Simulation summary

| formula | symmetry | system | method | remark | M_tot per cell [Bohr magnetons] | largest on-site spin moment [Bohr magnetons] |
|---|---|---|---|---|---|---|
| Ga1 In1 O4 Zn1 | R3m | Cd-for-Ga substitution (Cd_Ga), 1 in 4 | r2SCAN meta-GGA | - | 0.996 | 0.254 |
| As1 Cr1 La1 S1 | P4/nmm | neutral La-site vacancy (V_La), 32-atom cell | HSE06 hybrid DFT | - | 0.969 | 3.350 |
| Bi1 O4 Y1 | I41/amd | Ba-for-Y substitution (Ba_Y), 1 in 4 | DFT (PBE) | doubtful | 0.332 | 0.071 |
| Na2 O3 Si1 | Cmc21 | Zn-for-Na substitution (Zn_Na), 12.5% Zn | HSEsol | doubtful | 0.000 | 0.000 |
| spinel MgGa2O4 | Fd-3m | neutral Ga-site vacancy (V_Ga), 28-atom cell | DFT (PBE) | - | 2.999 | 0.379 |
| Mg1 Ni1 O6 Ti2 | R3 | neutral Mg antisite on the Ti site (Mg_Ti) (site 1 of 2), 40-atom cell | DFT (PBEsol) | doubtful: the moment doesn't fit the electron count, so bands are partly filled on this k-mesh | 4.944 | 1.206 |
| PtS2 | - | Al substituting for Pt in a sheet, 25% Al | DFT (PBE) | doubtful: the moment doesn't fit the electron count, so bands are partly filled on this k-mesh | 0.834 | 0.066 |
| I4 Li1 Na3 | P-43m | neutral Li-site vacancy (V_Li), 32-atom cell | DFT (PBE) | - | 1 | 0.094 |